DFT results

1. Cu4PtMn (C2/m, No. 12): r2SCAN meta-GGA mean Bader basin volume (Mn) 10.8 Å³, mean Bader basin volume (Pt) 18.5 Å³, mean Bader basin volume (Cu) 11.8 Å³
2. AgPd3Ca2Ge4 (P-4m2, No. 115): r2SCAN meta-GGA states at the Fermi level 0.44 per eV per atom
3. MgNa2GeO4 (Pc, No. 7): r2SCAN meta-GGA electrons per atom (filled shells, Ge 4s) 0.5, band centre from the valence band top (filled shells, Ge 4s) -5.87 eV, electrons per atom (filled shells, Ge 4p) 1.0, band centre from the valence band top (filled shells, Ge 4p) -3.04 eV, electrons per atom (filled shells, O 2p) 5.2, band centre from the valence band top (filled shells, O 2p) -1.36 eV
4. Sr2MnO6H6 (P2_1/c, No. 14): r²SCAN+U electrons per atom (filled shells, Mn 3d) 5.2, band centre from the valence band top (filled shells, Mn 3d) -2.57 eV, electrons per atom (filled shells, O 2p) 5.2, band centre from the valence band top (filled shells, O 2p) -4.13 eV, electrons per atom (filled shells, H 1s) 0.3, band centre from the valence band top (filled shells, H 1s) -6.93 eV
5. GaZr (I4_1/amd, No. 141): r2SCAN meta-GGA reflectance (450 nm) 44 %, reflectance (550 nm) 43 %, reflectance (633 nm) 44 %, reflectance (650 nm) 46 %
6. Ca3Pt4Ga2 (C2/m): r2SCAN meta-GGA states at the Fermi level 0.40 per eV per atom
7. GaAuBa2 (R3m, No. 160): r²SCAN+rVV10 calculated band gap 0.00 eV
8. Au2K4SbP (Amm2, No. 38): r²SCAN+rVV10 electrons per atom (filled shells, Sb 5p) 4.4, band centre from the valence band top (filled shells, Sb 5p) -1.46 eV, electrons per atom (filled shells, P 3p) 4.4, band centre from the valence band top (filled shells, P 3p) -1.75 eV